DFT results

Task: estimate the r2SCAN+SOC result for LaIrPdGa2(100) surface (space group P4/nmm) (6.4 Å film).
Answer: work function 3.9 eV

Task: estimate the HSE06 hybrid DFT result for the (100) surface of RhAs (space group Pnma) (8.4 Å film).
Answer: work function 4.9 eV